Calculated properties

## α-cristobalite SiO₂(101) with 4.9 Q³ silanols/nm², C atom (in C8H26N4Zr; bonded to 3 H and N; one of 8 alike) of reacted Zr(NMe2)4 (turned into C8H26N4Zr (with H2 from the slab, on O)), coverage 0.61 per nm²
r²SCAN ΔSCF on r²SCAN+rVV10 geometries results
remark: not checked against measurements; other products may be lower
core-level C 1s binding-energy shift (relative to C bonded to 3 H and N in gaseous Zr(NMe2)4, a mean over 8 such atoms): 0.46 eV
initial-state part of the C 1s shift (relative to C bonded to 3 H and N in gaseous Zr(NMe2)4, a mean over 8 such atoms): 1.02 eV
final-state (screening) part of the C 1s shift (relative to C bonded to 3 H and N in gaseous Zr(NMe2)4, a mean over 8 such atoms): -0.56 eV